Simulation summary

[r²SCAN+rVV10] amorphous B66C34 at 2.895 g/cm³ (remark: a learned potential made the glass): E = 518.979 GPa, mean coordination number (MCN) = 5.177, mean nearest-neighbour bond distance = 1.677 Å, formation energy per atom = 0.364 eV/atom, P = 21.233 GPa
[r²SCAN+rVV10] glassy SiBC:H (44 at.% Si, 30 at.% B, 18 at.% C and 8 at.% H, ρ = 2.402 g/cm³) (remark: a learned potential made the glass): E = 156.950 GPa, mean nearest-neighbour bond distance = 1.995 Å, formation energy per atom = 0.302 eV/atom, P = -1.080 GPa
[r²SCAN+rVV10] amorphous C57H25Si18 at 2.700 g/cm³ (remark: a learned potential made the glass): E = 274.592 GPa, mean nearest-neighbour bond distance = 1.727 Å, formation energy per atom = 0.358 eV/atom, P = 14.491 GPa
[r²SCAN+rVV10] amorphous Si52C48 at 2.292 g/cm³ (remark: a learned potential made the glass): E = 175.381 GPa, mean nearest-neighbour bond distance = 1.935 Å, formation energy per atom = 0.334 eV/atom, P = -8.800 GPa
[r²SCAN+rVV10] amorphous C84Si9O7 at 2.307 g/cm³ (remark: a learned potential made the glass): E = 234.895 GPa, mean coordination number (MCN) = 3.085, mean nearest-neighbour bond distance = 1.524 Å, formation energy per atom = 0.224 eV/atom, P = -3.065 GPa
[r²SCAN+rVV10] glassy SiN:H (50 at.% Si, 35 at.% N and 15 at.% H, ρ = 2.273 g/cm³) (remark: a learned potential made the glass): E = 121.088 GPa, mean coordination number (MCN) = 3.534, mean nearest-neighbour bond distance = 1.929 Å, formation energy per atom = -0.533 eV/atom, P = -3.444 GPa
[r²SCAN+rVV10] glassy SiC:H (6 at.% Si, 71 at.% C and 23 at.% H, ρ = 2.250 g/cm³) (remark: a learned potential made the glass): E = 214.059 GPa, mean coordination number (MCN) = 3.364, mean nearest-neighbour bond distance = 1.542 Å, formation energy per atom = 0.340 eV/atom, P = 5.769 GPa
[r²SCAN+rVV10] glassy SiCO (atomic ratio Si:C:O = 28:65:7, ρ = 2.133 g/cm³) (remark: a learned potential made the glass): E = 141.829 GPa, mean nearest-neighbour bond distance = 1.727 Å, formation energy per atom = 0.230 eV/atom, P = -2.547 GPa
[r²SCAN+rVV10] amorphous C56B44 at 2.977 g/cm³ (remark: a learned potential made the glass): E = 536.172 GPa, mean coordination number (MCN) = 4.390, mean nearest-neighbour bond distance = 1.611 Å, formation energy per atom = 0.474 eV/atom, P = 22.243 GPa
[r²SCAN+rVV10] glassy SiCNO (atomic ratio Si:C:N:O = 24:52:14:10, ρ = 2.413 g/cm³) (remark: a learned potential made the glass): E = 183.995 GPa, mean coordination number (MCN) = 3.173, mean nearest-neighbour bond distance = 1.642 Å, formation energy per atom = -0.300 eV/atom, P = -2.302 GPa
[r²SCAN+rVV10] amorphous C86H14 at 2.292 g/cm³ (remark: a learned potential made the glass): E = 270.296 GPa, mean coordination number (MCN) = 3.223, mean nearest-neighbour bond distance = 1.460 Å, formation energy per atom = 0.477 eV/atom, P = 4.002 GPa
[r²SCAN+rVV10] amorphous Si63C37 at 2.449 g/cm³ (remark: a learned potential made the glass): E = 167.798 GPa, mean nearest-neighbour bond distance = 2.036 Å, formation energy per atom = 0.261 eV/atom, P = -5.330 GPa
[r²SCAN+rVV10] glassy SiC:H (66 at.% Si, 26 at.% C and 8 at.% H, ρ = 2.214 g/cm³) (remark: a learned potential made the glass): E = 123.298 GPa, mean nearest-neighbour bond distance = 2.124 Å, formation energy per atom = 0.251 eV/atom, P = -5.255 GPa